DFT results

At the r2SCAN + transition-state theory with a kT/h prefactor level, a Si dangling bond (backed by three Si, a centre of the Pb family) near the interface of Si(001)/SiO2 interface, model 2 (1.2 Å into the Si from interface 2, total charge 0, reaction: Si• + H2 → Si-H + H) (remark: one path at one site in one model; the released atom ends up bonded, not free; the same calculation in HSE06 missed its lab check) shows a common logarithm of the forward rate coefficient in s⁻¹, with zero-point correction, at 125 °C of 8.4, a common logarithm of the forward rate coefficient in s⁻¹, with zero-point correction, at 400 °C of 10.5, a log10 k_−1 (k_−1 in s⁻¹, reverse step, ZPE-corrected) at 125 °C of 7.2 and a log10 k_−1 (k_−1 in s⁻¹, reverse step, ZPE-corrected) at 400 °C of 9.8. At the HISS + transition-state theory with a kT/h prefactor level, a C_3≡Si• defect near the interface of SiO2 on the polar faces of 4H-SiC (0.8 Å into the 4H-SiC from interface 1, the Si face, (0001), of 4H-SiC against SiO2, total charge 0, reaction: Si-Cl + H2O → Si-OH + HCl) (remark: one path at one site in one model; an end point may not be fully relaxed; not checked against measurements) shows a common logarithm of the forward rate coefficient in s⁻¹, with zero-point correction, at 125 °C of -9.1, a common logarithm of the forward rate coefficient in s⁻¹, with zero-point correction, at 400 °C of 0.1, a log10 k_−1 (k_−1 in s⁻¹, reverse step, ZPE-corrected) at 125 °C of -14.3 and a log10 k_−1 (k_−1 in s⁻¹, reverse step, ZPE-corrected) at 400 °C of -3.0. At the r2SCAN+rVV10 + transition-state theory with a kT/h prefactor level, a regular Si-Si bond near the SiO2/Si0.75Ge0.25(001) interface with Si0.75Ge0.25 strained to Si (1.6 Å into the Si0.75Ge0.25 from interface 1, total charge 0, reaction: among the atoms of Si-Si + H2O, a step that breaks Si-Si and O-H and forms Si-O, Si-H and Si-O) (remark: one path at one site in one model; a more direct path may be much lower; not checked against measurements) shows a common logarithm of the forward rate coefficient in s⁻¹, with zero-point correction, at 125 °C of -14.8, a common logarithm of the forward rate coefficient in s⁻¹, with zero-point correction, at 400 °C of -3.2, a log10 k_−1 (k_−1 in s⁻¹, reverse step, ZPE-corrected) at 125 °C of -12.9 and a log10 k_−1 (k_−1 in s⁻¹, reverse step, ZPE-corrected) at 400 °C of -2.1. At the RPBE + transition-state theory with a kT/h prefactor level, V_O near the a-SiO2/a-InGaZnO4 interface, model 2 (6.6 Å into the amorphous InGaZnO4 from interface 1, total charge 0, reaction: the O vacancy + H2 → 2 H on its cations) (remark: one path at one site in one model; not checked against measurements) shows a common logarithm of the forward rate coefficient in s⁻¹, with zero-point correction, at 125 °C of -2.6, a common logarithm of the forward rate coefficient in s⁻¹, with zero-point correction, at 400 °C of 4.0, a log10 k_−1 (k_−1 in s⁻¹, reverse step, ZPE-corrected) at 125 °C of -6.3 and a log10 k_−1 (k_−1 in s⁻¹, reverse step, ZPE-corrected) at 400 °C of 1.8.